Simulation summary

At the r2SCAN with HSE06's shift level, amorphous Si67B21Al12 oxide (remark: a learned potential made the glass) shows a calculated Tauc gap energy E$_T$ of 7.532 eV and an index of refraction (n) for 633 nm light of 1.484.